First-principles data

When YNi$_2$Ga (P6$_3$/mmc, No. 194) is calculated with r²SCAN, the mass per unit volume is 7.02 g/cc, the energy relative to competing phases is 11 meV per atom, the cohesion energy is 4.62 eV per atom and the D(E$_F$) is 0.53 per eV per atom.
We ran r²SCAN+DMFT at 600 K with J = 1.1 eV and a fixed double counting on Heusler Co$_2$TaGa (j: 1.1, double counting: fixed, bands: r2scan, kelvin: 600) and found that its magnetic-ion contribution to the states at the poorer edge of the DMFT gap (0 if there is no gap or a wide band sets it) is 0.00 %.
We ran r²SCAN+rVV10 on Ca$_3$P$_4$ (Fdd2, No. 43) and found that its average volume per atom is 22.1 Å3/atom.
We ran the RPA on a reaction (on r²SCAN's orbitals) on Zr$_8$Ru$_3$Zn (P422, No. 89) (reaction: uptake_H2) and found that its −ΔE$_{RPA}$ for H$_2$ uptake is 2.47 eV per molecule.
We ran r²SCAN+rVV10 on orthorhombic silicon diselenide (Ibam, No. 72) and found that its shear elastic modulus is 7 GPa and its tensile modulus is 17 GPa.
We ran r²SCAN on the (100) surface of Rh$_2$CuZn$_3$ (Cmmm, No. 65) and found that its surface energy is 1.77 J m⁻².
We ran r²SCAN's bands and phonons, by Fröhlich's formula on B3 beryllium selenide and found that its larger of the electron and hole Fröhlich coupling constants, using r2SCAN phonons is 0.5.
We ran r²SCAN+rVV10 on MgBe$_2$H$_6$ (C2/c, No. 15) and found that its net magnetization is 0.00 μB/atom.
We ran r²SCAN on Mn$_5$Ga$_3$Ge$_2$ (Cmcm, No. 63) and found that its bulk elastic modulus is 62 GPa.
When titanium nitride is calculated with r²SCAN, the net magnetization is 0.00 μB/atom.
When Sr$_2$GeS$_4$ (P2$_1$/m, No. 11) is calculated with r²SCAN, the mass per unit volume is 3.52 g/cc, the energy relative to competing phases is -43 meV per atom and the cohesion energy is 4.39 eV per atom. In experiments on it, the density is 3.51 g/cm³ (monoclinic).
We ran HSE06 fit to orders on ScV$_2$O$_6$ (Cm, No. 8) (transition: Curie) and found that its Curie-Weiss temperature from HSE06 energy mapping is -5 K.
We ran r²SCAN+rVV10 on the (201) surface of CuAsTe (Pnma) (remark: perhaps lowered by a distortion) and found that its surface energy is 0.52 J m⁻².
We ran r²SCAN on Zr$_2$N (P4$_2$/mnm, No. 136) and found that its bulk elastic modulus is 184 GPa.
We ran LDA on Mg14AlBi (P-6m2) and found that its average volume per atom is 21.6 Å3/atom.
We ran r²SCAN on Fe2NiSi (F-43m) and found that its average volume per atom is 11.1 Å3/atom.